DFT results

We ran r2SCAN+rVV10 on a Mo atom (bonded to 2 O and 2 Cl, and to 2 F of the surface) of intact adsorbed MoO2Cl2 on AlN(10-10), with one F on each top Al and one H on each top N (coverage 1.08 per nm²) and found that its bond length Mo-O is 1.67 Å, its shortest bond length Mo-Cl is 2.34 Å, its longest bond length Mo-Cl is 2.35 Å, its bond length Mo-F (to the surface) is 2.43 Å and its height above the adsorbate-free surface's top heavy atom is 2.0 Å.